DFT results

Task: estimate the HSE06 (relaxed in HSE06) result for N on O's site in amorphous InGaZnO4 (at an O site originally bonded to Ga at 1.88 Å, Zn at 2.06 Å, Ga at 2.15 Å, In at 2.18 Å) (remark: a learned potential made the glass; not checked against measurements, and a related check on crystals missed; the RPA puts such levels lower in energy; one site in one model; may include the glass's own relaxation; includes a lasting rearrangement of the glass).
Answer: charge-state transition level (+/-) under the CBM 1.04 eV